Simulation summary

According to r2SCAN+rVV10, AgZn₅ in Cmmm, No. 65 (-1.5% [010] uniaxial strain) has an atomic volume of 14 Å3/atom.
At the N12 level, CrAs₂ (chromium diarsenide) in Pnn2, No. 34 (under an applied pressure of 2.5 GPa) shows a largest single-site spin moment (m_max) of 1.773 μ_B.
According to rev-vdW-DF2, TiP2O6F2 in P-3 (at 0.5 GPa) has a calculated band-gap energy of 3.1 eV.
According to r2SCAN, In₄N₃P in Cm, No. 8 ((001) in-plane biaxial strain of +2.4%) has an a of 12.30 Å, a unit cell dimension b of 7.565 Å, a lattice constant c of 8.791 Å, a density of 6.033 g/cm^3, an average nearest-neighbor distance ⟨dNN⟩ of 2.237 Å and a minimum first-shell distance around P of 2.450 Å.